Calculated properties

r2SCAN with HSE06 band edges predicts that Sb_i in Bi3SbO7 [P-1, No. 2] has a transition level above valence band (+3/+1) of 2.43 eV and a transition level below conduction band (+3/+1) of 1.10 eV.
r2SCAN+rVV10 with HSE06 band edges predicts that As on Te's site in ZrGeTe4 [Cmc21] (site 4a at 0 0.48 0.47) has a transition level above valence band (0/-1) of 0.02 eV and a transition level below conduction band (0/-1) of 0.72 eV.
r2SCAN with HSE06 band edges predicts that F on O's site in Sr6Y2Ga4O15 [C2] (site 4c at 0.07 0.64 0.69) has a transition level above valence band (+1/-1) of 4.08 eV and a transition level below conduction band (+1/-1) of 1.15 eV.
r2SCAN with HSE06 band edges predicts that Zn_i in tetragonal zinc orthotitanate (remark: further charges may be stable) has a transition level above valence band (+2/+1) of 3.45 eV and a transition level below conduction band (+2/+1) of 0.71 eV.